We ran DFT-PBEsol on a neutral Ba monovacancy (3-fold site) in monoclinic Ba2OFAt (space group C2/m) (30 atoms per supercell) and found that its mean radial shift ⟨Δr⟩ of the defect's first neighbours (negative if inward) is 0.588 angstrom and its greatest distance moved by any host atom is 0.759 angstrom.

We ran DFT (r2SCAN) on a neutral La monovacancy in tetragonal La2Ni4P3 (space group I-4m2) (36 atoms per supercell) and found that its mean radial shift ⟨Δr⟩ of the defect's first neighbours (negative if inward) is -0.046 angstrom and its greatest distance moved by any host atom is 0.071 angstrom.

When a neutral Pt monovacancy in tetragonal Pt2CuZn (space group I4/mmm) (32 atoms per supercell) is calculated with DFT (r2SCAN), the mean radial shift ⟨Δr⟩ of the defect's first neighbours (negative if inward) is -0.053 angstrom and the greatest distance moved by any host atom is 0.070 angstrom.

We ran DFT (r2SCAN) on a neutral Ir monovacancy (site 1 of 3) in tetragonal Y2Ir4GeSi3 (space group P-4m2) (30 atoms per supercell) and found that its mean radial shift ⟨Δr⟩ of the defect's first neighbours (negative if inward) is -0.075 angstrom and its greatest distance moved by any host atom is 0.106 angstrom.

When a neutral Y monovacancy (16-fold site) in triclinic Y4Ni2InSn4 (space group P-1) (33 atoms per supercell) is calculated with DFT (r2SCAN), the mean radial shift ⟨Δr⟩ of the defect's first neighbours (negative if inward) is -0.023 angstrom and the greatest distance moved by any host atom is 0.171 angstrom.

We ran DFT (r2SCAN) on a neutral In-on-Ag antisite (site 1 of 2) in orthorhombic Ag2In (space group Pnma) (24 atoms per supercell) and found that its mean radial shift ⟨Δr⟩ of the defect's first neighbours (negative if inward) is 0.044 angstrom and its greatest distance moved by any host atom is 0.109 angstrom.

When a neutral Te monovacancy (site 1 of 4) in trigonal Hf3TiSe4Te4 (space group P3m1) (36 atoms per supercell) is calculated with r2SCAN+D3(BJ), the mean radial shift ⟨Δr⟩ of the defect's first neighbours (negative if inward) is 0.307 angstrom and the greatest distance moved by any host atom is 0.373 angstrom.

When a neutral Si monovacancy in cubic TaMn2Si (space group Fm-3m) (32 atoms per supercell) is calculated with DFT (r2SCAN), the mean radial shift ⟨Δr⟩ of the defect's first neighbours (negative if inward) is -0.081 angstrom and the greatest distance moved by any host atom is 0.081 angstrom.

When a neutral Al monovacancy in hexagonal MgV4AlC2 (space group P-6m2) (32 atoms per supercell) is calculated with DFT (r2SCAN), the mean radial shift ⟨Δr⟩ of the defect's first neighbours (negative if inward) is -0.012 angstrom and the greatest distance moved by any host atom is 0.072 angstrom.

When a neutral Y monovacancy in monoclinic SrYAgSe3 (space group P21/m) (24 atoms per supercell) is calculated with DFT (r2SCAN), the mean radial shift ⟨Δr⟩ of the defect's first neighbours (negative if inward) is 0.122 angstrom and the greatest distance moved by any host atom is 0.278 angstrom.

When a neutral P monovacancy in tetragonal CaFeIrP2 (space group I-4m2) (25 atoms per supercell) is calculated with DFT (r2SCAN), the mean radial shift ⟨Δr⟩ of the defect's first neighbours (negative if inward) is 0.076 angstrom and the greatest distance moved by any host atom is 0.177 angstrom.

When a neutral Fe monovacancy (site 1 of 2) in tetragonal Fe3Al5 (space group P4/mmm) (32 atoms per supercell) is calculated with DFT-PBEsol, the mean radial shift ⟨Δr⟩ of the defect's first neighbours (negative if inward) is -0.064 angstrom and the greatest distance moved by any host atom is 0.079 angstrom.